DFT results

At the DFT-PBEsol level, tetragonal Nb5MoCo4 (P4/mmm) (-1.5% biaxial strain in the (001) plane) shows a V/N of 14.0 Å³ per atom.
At the rev-vdW-DF2 level, monoclinic TiMo3Se5Te3 (Cm) (+0.75% biaxial strain in the (100) plane) shows a V/N of 22.8 Å³ per atom.
According to MACE-MPA-0 (machine-learned potential), tetragonal TiCu2Al5 (I4/mmm) has a V/N of 14.3 Å³ per atom.
At the DFT-PBEsol level, rhombohedral MgCrCl6 (R-3) shows a V/N of 20.7 Å³ per atom.
At the DFT-PBEsol level, BeMgO2 (I-42d) shows a V/N of 9.1 Å³ per atom.
At the MS0 level, tetragonal Nb3MoRu2 (P4/mmm) (+1.5% uniaxial strain along [001]) shows a V/N of 16.1 Å³ per atom.
According to DFT-PBEsol, orthorhombic FeCo3Ni4 (Immm) (-0.8% biaxial strain in the (100) plane) has a V/N of 10.4 Å³ per atom.
At the PET-OMat-S (machine-learned potential) level, orthorhombic Mo2W2PdPt7 (Pmm2) (-1.5% biaxial strain in the (001) plane) shows a V/N of 15.1 Å³ per atom.
At the optB88-vdW level, hexagonal Laves phase YOs2 shows a V/N of 18.0 Å³ per atom.
At the DFT (LDA) level, tetragonal Rb2NbO3F (I4mm) shows a V/N of 15.7 Å³ per atom.
According to DFT-PBEsol, MgTaAu6 (P4/mmm) (-1.2% biaxial strain in the (100) plane) has a V/N of 17.1 Å³ per atom.
According to DFT-r2SCAN, tetragonal RuRh2In3 (I4/mmm) has a V/N of 16.5 Å³ per atom.